{"compound": "In2SiF6", "space_group": "#225", "method": "SevenNet-0 (machine-learned potential)", "energy of formation [eV per atom]": -2.50}
{"compound": "W3NbS4Te4", "space_group": "#156", "method": "r2SCAN+D3(BJ)", "lattice constant a [Å]": 3.383, "lattice constant c [Å]": 26.22, "density [g/cm³]": 8.200, "mean distance to the nearest neighbour [Å]": 2.536, "shortest distance from W to its first shell of neighbours [Å]": 2.434, "longest distance from W to its first shell of neighbours [Å]": 2.716}
{"compound": "β′-NbRu", "method": "DFT (PBE)", "remark": "doubtful: the average over energy may be far from the value at the Fermi level itself, and can even change the other way", "density of states within about 0.2 eV of the Fermi level [states/eV per atom]": 1.159}
{"compound": "copper iron tin sulfide (Cu2FeSnS4)", "space_group": "#42", "method": "DFT (PBEsol)", "largest spin moment on one atom [μB]": 2.980}
{"compound": "Sn4GeSeTe4", "space_group": "#160", "system": "external pressure of 1.5 GPa", "method": "HSE06 hybrid DFT", "remark": "doubtful: the step to a band edge, which was taken from another method's bands, may not hold here", "calculated band gap [eV]": 0.43}
{"compound": "yttrium scandium nitride (YScN2)", "space_group": "#166", "method": "DFT (PBEsol)", "calculated band gap [eV]": 0.00}
{"compound": "wurtzite MgTe", "space_group": "P63mc", "method": "DFT (PBE)", "bulk modulus [GPa]": 34}
{"compound": "SnSiO4", "space_group": "Pnc2", "method": "MACE-MPA-0 (machine-learned potential)", "remark": "without LO-TO splitting", "top optical phonon [cm⁻¹]": 789}
{"compound": "tantalum niobium nitride (TaNb2N3)", "space_group": "#63", "system": "Cmcm chemical order, 56% hetero-pairs", "method": "DFT (PBE)", "calculated band gap [eV]": 0.00}
{"compound": "cobalt indium antimonide (Co2InSb)", "space_group": "#4", "system": "external pressure of 4 GPa", "method": "DFT (PBEsol)", "remark": "doubtful", "density of states within about 0.2 eV of the Fermi level [states/eV per atom]": 0.485}
{"compound": "TaSbO5", "space_group": "Pmmm", "method": "revTPSS", "mean electron mass [electron masses]": 0.40}
{"compound": "Mo4SSe4Te3", "space_group": "#156", "system": "+3% (0001) biaxial strain", "method": "PBE+D3(BJ)", "volume [Å³ per atom]": 22.0}
{"compound": "tausonite (SrTiO3)", "experiment": "bulk modulus = 176 GPa (tausonite, powder, isothermal, static compression)", "method": "r2SCAN meta-GGA", "bulk modulus [GPa]": 188}
{"compound": "tin zinc oxide (Sn5ZnO6)", "space_group": "#25", "system": "+2% [010] uniaxial strain", "method": "PBE+D3(BJ)", "energy relative to the unstrained cell [meV/atom]": 0.403, "uniaxial stress, positive in tension [GPa]": 0.418}
{"compound": "Zn2PI", "space_group": "#187", "method": "DFT (PBEsol)", "density [g/cm³]": 5.869, "mean distance to the nearest neighbour [Å]": 2.616, "lattice constant a [Å]": 3.777, "lattice constant c [Å]": 6.611, "mean distance from the P site to its 6 nearest neighbours [Å]": 2.508}
{"compound": "sodium strontium calcium phosphide (Na5SrCaP3)", "space_group": "#119", "method": "PET-OMat-S+D3(BJ) (machine-learned potential)", "bulk modulus [GPa]": 29}
{"compound": "zirconium iron silicide (ZrFe6Si6)", "space_group": "#65", "system": "+2.25% [1-100] uniaxial strain, lateral dimensions fixed", "method": "DFT (PBE)", "remark": "doubtful", "density of states within about 0.4 eV of the Fermi level [states/eV per atom]": 0.834, "largest spin moment on one atom [μB]": 1.438, "energy relative to the unstrained cell [meV/atom]": 6.124, "uniaxial stress, positive in tension [GPa]": 6.864}
{"compound": "scandium aluminum nitride (ScAl2N3)", "space_group": "#8", "method": "DFT (PBE)", "mean distance from the Sc site to its 4 nearest neighbours [Å]": 2.079}
{"compound": "Zn-Cu compound ZnCu2", "space_group": "#139", "method": "PET-OMat-S (machine-learned potential)", "energy of formation [eV per atom]": -0.06}
{"compound": "ordered Cu2Sb0.5As0.5", "space_group": "#99", "system": "-1% [100] uniaxial strain", "method": "AM05", "density of states within about 0.2 eV of the Fermi level [states/eV per atom]": 0.308}
{"compound": "sodium gold oxide (NaAuO)", "space_group": "#67", "method": "r2SCAN meta-GGA", "calculated band gap [eV]": 2.02}
{"compound": "ordered Hf0.5Ti0.5N", "space_group": "#187", "method": "DFT (PBE)", "density of states within about 0.2 eV of the Fermi level [states/eV per atom]": 0.261}
{"compound": "AuSbS2", "space_group": "#12", "system": "external pressure of 2 GPa", "method": "DFT (PBE)", "volume [Å³ per atom]": 21.1}
{"compound": "yttrium silver germanide (YAgGe)", "space_group": "#189", "system": "-3% [11-20] uniaxial strain", "method": "SCAN", "calculated band gap [eV]": 0.00}